formula; space group; theory; remark; resistivity from phonons at 300 K (in the basal plane) [μΩ cm]; resistivity from phonons at 300 K (along c) [μΩ cm]; electron-phonon coupling constant λ; electrons' mean free path at 300 K [nm]
Ca2LaLu; P4mm; PBEsol; doubtful; 109.4; 100.8; 0.395; 3.175
hexagonal N1 Sb1 Ti2; No. 194; r²SCAN; -; 19.23; 22.14; 0.406; 6.647